{"formula": "conversion of adsorbed CH3NC(CH3)O and adsorbed oxygen into adsorbed CH3C(O)NCH2 and adsorbed OH on Rh(111)", "xc": "rev-vdW-DF2", "remark": "not checked against measurements", "ΔE of reaction with adsorbates at infinite separation [eV]": 0.10}